| Compound | Symmetry | System | Theory | Computed E_gap [eV] | lab value |
|---|---|---|---|---|---|
| SnO | Pmn2_1 | uniaxial strain ε = -1% along [001] | PBE+D3(BJ) | 1.30 | unstrained SnO (P4/nmm): band gap 0.7 eV (indirect, optical absorption) |